At the HSE06 level, the (110) surface of Zr2N (space group I41/amd) (7.9 Å film) shows an electronic DOS in a window of about ±0.2 eV centered on the Fermi energy of 0.558 states/eV per atom.
According to HSE06, La2Pd2Au3 (space group C2/m) has an electronic DOS in a window of about ±0.2 eV centered on the Fermi energy of 0.358 states/eV per atom.
According to LDA, the (11-20) face of CoNiCuAl2 (space group P3m1) (t_film = 7.8 Å) has an electronic DOS in a window of about ±0.2 eV centered on the Fermi energy of 0.692 states/eV per atom.
According to PBEsol, a (100) film of HfPd2Cu (about 8 Å thick ({110} on the underlying tetragonal axes), with Ni for the outermost Cu) has an electronic DOS in a window of about ±0.2 eV centered on the Fermi energy of 0.772 states/eV per atom.
According to r2SCAN, La3P2 (space group R-3m) has an electronic DOS in a window of about ±0.2 eV centered on the Fermi energy of 0.900 states/eV per atom.
At the PBEsol level, the (110) face of Ta2NbRu3 (space group P4/mmm) (t_film = 4.3 Å) (remark: doubtful) shows an electronic DOS in a window of about ±0.2 eV centered on the Fermi energy of 1.220 states/eV per atom.
According to r2SCAN, the (100) face of AgAl (space group P4/nmm) (t_film = 7.1 Å) (remark: doubtful) has an electronic DOS in a window of about ±0.2 eV centered on the Fermi energy of 0.319 states/eV per atom.
At the PBEsol level, the (110) surface of Pd5Sn (space group C2/m) (10.8 Å film) shows an electronic DOS in a window of about ±0.2 eV centered on the Fermi energy of 0.795 states/eV per atom.
At the PBEsol level, the (10-10) face of Ti3Mo3Al2 (space group R32) (t_film = 8.1 Å) shows an electronic DOS in a window of about ±0.2 eV centered on the Fermi energy of 1.071 states/eV per atom.
According to HISS, the (100) face of CoPt4Ni4 (space group I4/mmm) (t_film = 11.9 Å) has an electronic DOS in a window of about ±0.2 eV centered on the Fermi energy of 0.282 states/eV per atom, a spin polarization around the Fermi energy of -14.95 % and a maximum local spin moment of 2.531 μ_B.
According to r2SCAN, the (010) face of Fe5Ni6Cu (space group Cmmm) (t_film = 10.5 Å) has an electronic DOS in a window of about ±0.2 eV centered on the Fermi energy of 0.651 states/eV per atom, a spin polarization around the Fermi energy of -68.48 % and a maximum local spin moment of 3.307 μ_B.
According to PBEsol, the (11-20) surface of Ru2CoAg (space group P3m1) (8.1 Å film) has an electronic DOS in a window of about ±0.2 eV centered on the Fermi energy of 1.119 states/eV per atom, a spin polarization around the Fermi energy of -14.67 % and a maximum local spin moment of 1.718 μ_B.
According to PBEsol, Fe3Co2Ni2 (space group R3m) has an electronic DOS in a window of about ±0.2 eV centered on the Fermi energy of 1.344 states/eV per atom, a spin polarization around the Fermi energy of -42.99 % and a maximum local spin moment of 2.401 μ_B.
At the PBEsol level, the (110) face of Mg3PdAu (space group Cmcm) (t_film = 9.0 Å) (remark: doubtful) shows an electronic DOS in a window of about ±0.2 eV centered on the Fermi energy of 0.424 states/eV per atom.
According to PBEsol, the (11-20) face of Mo2AlC (space group R3m) (t_film = 9.0 Å) has an electronic DOS in a window of about ±0.2 eV centered on the Fermi energy of 0.763 states/eV per atom.
According to r2SCAN, the (100) surface of HfCoSi (space group I4/mmm) (5.5 Å film) has an electronic DOS in a window of about ±0.2 eV centered on the Fermi energy of 0.586 states/eV per atom.
According to HSE06, LaNi2SnP (space group P4/nmm) has an electronic DOS in a window of about ±0.2 eV centered on the Fermi energy of 0.453 states/eV per atom.
According to PBEsol, the (0001) face of Ta2NbCo9 (space group R-3m) (t_film = 18.5 Å) has an electronic DOS in a window of about ±0.2 eV centered on the Fermi energy of 0.956 states/eV per atom, a spin polarization around the Fermi energy of -19.89 % and a maximum local spin moment of 1.057 μ_B.
At the r2SCAN level, a (100)-oriented slab of RhPdAs (roughly 8 angstroms thick, using the ordered phase's crystallographic axes, outermost rhodium atoms replaced by cobalt) shows an electronic DOS in a window of about ±0.2 eV centered on the Fermi energy of 0.544 states/eV per atom, a spin polarization around the Fermi energy of -24.49 % and a maximum local spin moment of 1.348 μ_B.
At the r2SCAN level, the (110) face of PdNiIn2 (space group Fm-3m) (t_film = 9.0 Å) shows an electronic DOS in a window of about ±0.2 eV centered on the Fermi energy of 0.451 states/eV per atom.
At the r2SCAN level, the (100) face of CaPtAl (space group Pnma) (t_film = 14.2 Å) shows an electronic DOS in a window of about ±0.2 eV centered on the Fermi energy of 0.557 states/eV per atom.
According to r²SCAN+D3(BJ)-ATM+SOC, the (101) surface of Sr4Ag (space group I4/m) (11.2 Å film) has an electronic DOS in a window of about ±0.2 eV centered on the Fermi energy of 1.144 states/eV per atom.
At the PBEsol level, the (100) surface of Ta6CrRu (space group I4/mmm) (4.5 Å film) shows an electronic DOS in a window of about ±0.2 eV centered on the Fermi energy of 1.397 states/eV per atom.
According to PBEsol, the (11-20) surface of AuAgCuIn (space group P3m1) (4.5 Å film) (remark: doubtful) has an electronic DOS in a window of about ±0.2 eV centered on the Fermi energy of 0.430 states/eV per atom.